Calculated properties

compound, theory, remark, binding energy of the free neutral atom to the sheet (positive if bound) [eV]
single Re atom adsorbed on a suspended 2H-MoS₂ monolayer, r²SCAN+rVV10, the same atoms are lower as another defect; not checked against measurements, 2.11
Pd atom at an interstitial site inside a suspended 2H-MoSe₂ monolayer, r²SCAN+rVV10, the same atoms are lower as another defect; not checked against measurements, -0.51
Mn atom at an interstitial site inside a suspended 2H-MoTe₂ monolayer, r²SCAN+rVV10, not checked against measurements, 2.46
N adsorbed on free-standing single-layer WSi₂N₄, DFT-HSE06, not checked against measurements, 0.01